{"compound": "NaSi2N3", "space_group": "No. 36", "system": "cadmium at the sodium position (Cd_{Na}), 25% Cd", "method": "mBJ", "remark": "doubtful: the moment doesn't fit the electron count, so bands are partly filled on this k-mesh", "calculated widest gap in the density of states around EF [eV]": 3.219, "calculated E_LUMO − E_HOMO [eV]": 0.000}